r2SCAN+rVV10 predicts that perovskite CaTiO3 with 4 Sr for Ca and 4 Hf for Ti in 8 formula units (one quasi-random cell, stress-free, space group P1) (remark: not checked against measurements) has an average Ca–ligand bond length of 2.469 Å, a shortest bond distance involving calcium of 2.302 Å, an effective coordination number (ECoN) of Ca of 6.8, a max. Ca displacement from ideal site of 0.53 Å, an average Sr–ligand bond length of 2.681 Å and a shortest bond distance involving strontium of 2.446 Å.